PBE0-D3(BJ)//ωB97X-D3(BJ) gives the unimolecular gas-phase decomposition of BCl(PH3) to BCl + PH3 (remark: not checked against measurements; a ground state's spin is unsure; the neutral has a lower form) a BDE at 0 K of 0.10 eV.

CCSD(T)//ωB97X-D3(BJ) gives the gas-phase dissociative ionization e⁻ + ZrCl3(NHMe) → ZrCl2(NHMe)⁺ + Cl + 2 e⁻ (remark: not checked against measurements) an Eth (thermochemical, 0 K) of 11.94 eV.